Simulation summary

With PBE+D3(BJ), we obtain for a neutral Bi-on-Te antisite (site 3 of 3) in BiTe (P-3m1) (36-atom cell) a calculated gap between the highest occupied and lowest unoccupied levels of 0.000 eV.
With PBEsol+D3(BJ), we obtain for a (010)-oriented surface of orthorhombic ZnMgO2 (Pmc21) (22.4 Å film) an electron affinity of 3.42 eV.